DFT results

Crystal	System	Theory	Remark	Core-level Pt 4f7/2 binding-energy shift (relative to Pt bonded to 8 C in gaseous Pt(MeCp)Me3, after adding the adsorbate-free surface's work function) [eV]
clean Al(111)	Pt atom (in C3H9Pt; bonded to 3 C, and to 4 Al of the surface) of reacted Pt(MeCp)Me3 (split into C3H9Pt (on Al) and C6H7 (on Al)), areal coverage of 0.91 per square nanometer	PBEsol ΔSCF on r2SCAN+rVV10 geometries	not checked against measurements; other products may be lower; less sure for a transition metal in a compound	-2.00